rev-vdW-DF2 run on SiBrCH3* on ScSi(010) (Sc/Si termination, cell with c < a < b) (remark: some starts fell apart, so it may be short-lived) finished: d(C_ads–Sc_surf), shortest = 2.60 Å, d(H_ads–Sc_surf), shortest = 2.29 Å, d(Br_ads–Sc_surf), shortest = 2.71 Å, r_max(C–H), adsorbate-internal bonds = 1.12 Å, intra-adsorbate C–Si bond length = 1.94 Å, intra-adsorbate Si–Br bond length = 2.50 Å